- monoclinic magnesium indium oxide Mg$_{2}$In$_{2}$O$_{5}$ (C2/m, monoclinic): SevenNet-l3i5+D3(BJ) (machine-learned potential) average volume per atom 12.0 Å^3/atom